rev-vdW-DF2 gives the reaction CO* → C* + O* on Si-terminated NiSi2(111) precovered with 7.8 CO per nm² (1.15 nm² cell) (remark: this method missed its lab check on clean surfaces' barriers; the layer has a lower arrangement that the search missed; the surface itself rearranges; the layer is metastable) an energy of the activated complex relative to the reactant in the gas phase of 0.93 eV and an E_TS(covered) − E_TS(clean), both relative to the gas phase of -0.33 eV. r2SCAN predicts that an O atom (bonded to 2 Ga and 1 Zn; 3.63 Å from the defect) at an O vacancy holding two H (charge +2; as one H on metal and a hydroxyl; the missing O was bonded to 2 Ga and 1 Zn; nearest metals Ga at 1.7 Å, Zn at 2.0 Å, Ga at 2.5 Å, Zn at 2.9 Å and Ga at 3.1 Å) in amorphous Ga-Zn oxide (Ga:Zn = 2:1) (remark: such values missed their lab check; a learned potential made the glass; includes a lasting rearrangement of the glass) has a ¹⁷O quadrupolar coupling constant C_Q of 5.99 MHz and an asymmetry parameter of the nuclear quadrupole interaction of 0.37.